ZnEt2 adsorbed on amorphous Ta2O5 with 4.7 OH per nm², coverage 0.79 × 10¹⁴ cm⁻², molecular state | r²SCAN+rVV10 (remark: one small patch, and a learned potential made the glass; the surface is metastable, as it has a lower form) | shortest Zn-O bond length between adsorbate and surface 2.21 angstrom | largest adsorption-induced change in Zn-C bond length 0.040 angstrom